DFT results

formula, symmetry, case, theory, remark, result, experiment
ZrSn2S3Se3, P3m1, +0.5% biaxial strain in the (0001) plane, PET-OMat-S+D3(BJ) (machine-learned potential), without LO-TO splitting, highest zone-center phonon frequency 320 cm⁻¹, -
MnGaGe, Fmmm, -, HSE06 hybrid DFT, -, net magnetic moment 1.26 μB per atom, "MnGaGe (Cu2Sb type, P4/nmm): saturation moment per atom 0.553 μB"